Calculated properties

Q: What does r2SCAN+rVV10 give for monoclinic UScK2Se4 in P2/m, No. 10?
A: The NN Sc–Se separation is 2.76 Å, the NN U–Se separation is 2.92 Å and the NN K–Se separation is 3.21 Å.

Q: What does r²SCAN give for orthorhombic Ag14MgSb in Amm2, No. 38?
A: The nearest-neighbour spacing d(Ag–Ag) is 2.87 Å, the NN Ag–Sb separation is 2.92 Å and the NN Mg–Ag separation is 2.93 Å.

Task: estimate the r²SCAN result for hexagonal Ga3Au2RhMg3 in P-62m, No. 189.
Answer: NN Rh–Ga separation 2.56 Å, NN Au–Ga separation 2.71 Å and NN Mg–Rh separation 2.80 Å

Q: What does r²SCAN give for monoclinic Ni2Sr2Ge in C2/c, No. 15?
A: The NN Ni–Ge separation is 2.40 Å and the NN Sr–Ni separation is 3.06 Å.

Task: estimate the r²SCAN result for Ra2AcIrO6 in R-3.
Answer: NN Ir–O separation 1.97 Å, NN Ac–O separation 2.42 Å and NN Ra–O separation 2.99 Å

Task: estimate the r²SCAN result for Y4PdPt2 in R-3m.
Answer: NN Y–Pt separation 2.95 Å and NN Y–Pd separation 3.01 Å

Q: What does r²SCAN give for tetragonal Ni2ErSi2 in I4/mmm, No. 139?
A: The NN Ni–Si separation is 2.28 Å and the NN Er–Si separation is 3.02 Å.

Q: What does r2SCAN+rVV10 give for Cs2LiYAt6 in Fm-3m?
A: The NN Li–At separation is 3.01 Å, the NN Y–At separation is 3.09 Å and the NN Cs–At separation is 4.31 Å.

Task: estimate the r²SCAN result for hexagonal Ga3Zn6La2 in P-62m, No. 189.
Answer: NN Zn–Ga separation 2.51 Å, nearest-neighbour spacing d(Zn–Zn) 2.51 Å and NN La–Ga separation 3.22 Å

Task: estimate the r2SCAN+rVV10 result for monoclinic In2NaCs3Br6 in C2/m, No. 12.
Answer: NN Na–Br separation 3.05 Å, NN In–Br separation 3.30 Å and NN Cs–Br separation 3.52 Å

Q: What does r²SCAN give for Sc4Ag3In2 in C2/m?
A: The nearest-neighbour spacing d(Ag–Ag) is 2.72 Å, the NN Sc–Ag separation is 2.86 Å and the NN Ag–In separation is 2.95 Å.

Task: estimate the r²SCAN result for orthorhombic Pb3Pt2PdCe2Ca in Amm2, No. 38.
Answer: NN Pd–Pb separation 2.86 Å, NN Pt–Pb separation 2.93 Å, NN Ce–Pt separation 3.06 Å and NN Ca–Pt separation 3.20 Å

Q: What does r²SCAN give for tetragonal Al2YGe in P4/mmm, No. 123?
A: The nearest-neighbour spacing d(Al–Al) is 2.94 Å and the NN Y–Ge separation is 2.94 Å.

Task: estimate the r2SCAN+rVV10 result for rhombohedral RbBr2Cl in R3m, No. 160.
Answer: NN Br–Cl separation 2.45 Å, nearest-neighbour spacing d(Br–Br) 2.51 Å and NN Rb–Cl separation 3.32 Å

Task: estimate the r2SCAN+rVV10 result for tetragonal SnCdCs2Te4 in I-42m, No. 121.
Answer: NN Sn–Te separation 2.78 Å, NN Cd–Te separation 2.89 Å and nearest-neighbour spacing d(Cs–Cs) 3.75 Å

Task: estimate the r²SCAN result for Ca3Pd4Sn2 in C2/m.
Answer: NN Pd–Sn separation 2.68 Å and NN Ca–Pd separation 2.98 Å

Q: What does r²SCAN give for Sm3Ga in Pm-3m?
A: The NN Sm–Ga separation is 3.38 Å and the nearest-neighbour spacing d(Sm–Sm) is 3.38 Å.

Q: What does r2SCAN+rVV10 give for triclinic C13H13ClCuN2O2 in P-1, No. 2?
A: The NN H–O separation is 0.98 Å, the NN H–C separation is 1.08 Å, the NN N–C separation is 1.29 Å, the NN C–O separation is 1.32 Å, the NN N–Cu separation is 1.94 Å and the NN Cu–Cl separation is 2.20 Å.

Task: estimate the r²SCAN result for cubic AuRhMgY in F-43m, No. 216.
Answer: NN Mg–Rh separation 2.91 Å, NN Y–Au separation 2.91 Å and NN Y–Rh separation 2.91 Å

Q: What does r2SCAN+rVV10 give for triclinic PdPbLi2Cl8 in P-1, No. 2?
A: The NN Pd–Cl separation is 2.32 Å, the NN Li–Cl separation is 2.35 Å and the NN Pb–Cl separation is 2.85 Å.

Task: estimate the r²SCAN result for orthorhombic AlAu3 in Pmmn, No. 59.
Answer: NN Au–Al separation 2.78 Å

Task: estimate the r²SCAN result for monoclinic BiAgPd3 in P2_1/m, No. 11.
Answer: NN Pd–Ag separation 2.81 Å and NN Pd–Bi separation 2.86 Å

Task: estimate the r2SCAN+U result for monoclinic CrCaF5 in P2_1/c, No. 14.
Answer: NN Cr–F separation 1.86 Å and NN Ca–F separation 2.21 Å

Q: What does r²SCAN give for orthorhombic PuNaO3 in Pnma, No. 62?
A: The NN Pu–O separation is 2.07 Å and the NN Na–O separation is 2.39 Å.

Q: What does r2SCAN+rVV10 give for tetragonal AlTlLi2Se4 in I-4, No. 82?
A: The NN Al–Se separation is 2.39 Å, the NN Li–Se separation is 2.52 Å and the NN Tl–Se separation is 2.66 Å.

Task: estimate the r2SCAN+rVV10 result for triclinic C16H28Co2N2O22P4 in P-1, No. 2.
Answer: NN H–O separation 0.97 Å, NN N–H separation 1.03 Å, NN H–C separation 1.08 Å, NN C–O separation 1.25 Å, nearest-neighbour spacing d(C–C) 1.37 Å and NN P–O separation 1.51 Å

Task: estimate the r²SCAN result for hexagonal ZnRuLa in P-62m, No. 189.
Answer: NN Ru–Zn separation 2.66 Å and NN La–Ru separation 2.93 Å

Q: What does r2SCAN+rVV10 give for trigonal WP2O8 in P-3m1, No. 164?
A: The NN P–O separation is 1.46 Å and the NN W–O separation is 1.89 Å.

Task: estimate the r²SCAN result for NaLi3U2Se6 in C2/m.
Answer: NN U–Se separation 2.69 Å, NN Li–Se separation 2.72 Å and NN Na–Se separation 2.95 Å

Task: estimate the r²SCAN result for hexagonal AlInTi4C2 in P-6m2, No. 187.
Answer: NN Ti–C separation 2.10 Å, NN Ti–Al separation 2.89 Å and NN Ti–In separation 3.02 Å

Task: estimate the r²SCAN result for tetragonal Ga2CuPdSr in I-4m2, No. 119.
Answer: NN Cu–Ga separation 2.50 Å, NN Pd–Ga separation 2.50 Å and NN Sr–Pd separation 3.34 Å

Task: estimate the r²SCAN result for monoclinic Pd8ZrMg2 in C2/m, No. 12.
Answer: NN Mg–Pd separation 2.67 Å, nearest-neighbour spacing d(Pd–Pd) 2.74 Å and NN Zr–Pd separation 2.76 Å